First-principles data

OH⁻-induced Si–Si cleavage of SiF3-SiH(SiH3)2 in water (cluster model for Si), 3 further explicit waters, etchant at 1 mol/L, associative path by ωB97M-V/SMD//B3LYP-D4 (remark: this method missed its lab check) => electronic energy of intermediate 1 (adduct) referenced to the infinitely separated reactants -151.5 kJ/mol, TS2 electronic energy referenced to the free reactants (Si-Si bond-breaking step) -97.1 kJ/mol, ΔE_elec of INT2 (bond broken, new group on the center) vs. separated reactants -106.3 kJ/mol, electronic energy of the hydrogen-transfer transition state (TS3) referenced to the infinitely separated reactants -100.4 kJ/mol, electronic energy of the third intermediate relative to the separated reactants, with the bond broken and a new group on the center -94.8 kJ/mol, electronic energy of the 4th TS (H is transferred) minus the sum of the electronic energies of the isolated reactants -87.7 kJ/mol